compound & system & theory & remark & result \\
\hline
dried amorphous SiO2 substrate with exposed, strained silicon sites and 1.4 × 10¹⁴ free OH groups per cm² & O atom (bonded to H and O; donating an H bond to O) of intact adsorbed H2O2, adsorbate coverage of 0.69 per nm² & r²SCAN on r²SCAN+rVV10 geometries & one small patch, and a learned potential made the glass; the surface is metastable, as it has a lower form; less sure, as electrons probably drifted into a level that the hole pulls down & Q_Bader of O (final state, incl. core-hole charge) -0.34 e; number of electrons gained by the adsorbate on core-hole formation from Bader analysis, which overestimates the charge transfer 0.37 \\
hydroxylated (-111) surface of monoclinic HfO2 with 2.3 terminal and 2.3 bridging OH groups per nm² & surface O atom (bonded to 3 Hf, and to Hf of the adsorbate; 1.3 Å below the adsorbate-free surface's top heavy atom) beside reacted Hf(NMe2)4 (split into C6H18HfN3 (on Hf and O) and C2H7N (with H from the slab, with no bond to the surface)), adsorbate coverage of 0.76 per nm² & r²SCAN on r²SCAN+rVV10 geometries & other products may be lower & net Bader charge of the oxygen atom in the ground state -1.37 e; Q_Bader of O (final state, incl. core-hole charge) -0.83 e \\